| Compound | Symmetry | Functional | Remark | Result |
|---|---|---|---|---|
| silver thallium bismuth oxide (Ag$_3$Tl$_2$BiO$_6$) | C2/m | MACE-MPA-0 (machine-learned potential) | doubtful: the cell and its end members may not have kept one structure | formation energy referenced to the R$\bar{3}$m phases of AgTlO$_2$ and AgBiO$_2$ -16.85 meV per atom |
| tungsten chromium oxide (WCr$_2$O$_8$) | P$\bar{3}$m1 | r2SCAN | - | density of electronic states g(E) within roughly 0.4 eV on either side of the Fermi level 0.312 states/eV per atom |
| intermetallic Sc$_2$RuCo$_3$ | R$\bar{3}$m | r2SCAN | doubtful: two programs disagree under PBEsol | net magnetization 0.74 Bohr magnetons per atom |
| ZrTi$_2$GeO$_8$ | I$\bar{4}$ | r2SCAN | - | mean atomic volume 10.0 A^3/atom |
| intermetallic Zr$_2$Zn$_2$GaAl | P$\bar{6}$m2 | WC | - | calculated band gap 0.00 eV |
| AuAsSe | Cm | HSE06+D3(BJ) | without LO-TO splitting | top zone-centre optical mode 221 1/cm |
| intermetallic Sr$_5$CaMg$_2$Ag$_4$ | I4/mmm | SevenNet-l3i5 (machine-learned potential) | - | bulk modulus 24 GPa |
| cadmium silver zirconium sulfide (CdAg$_2$ZrS$_4$) | I$\bar{4}$ | PBEsol | - | m$_h$* (harmonic average over directions) 0.993 m_e |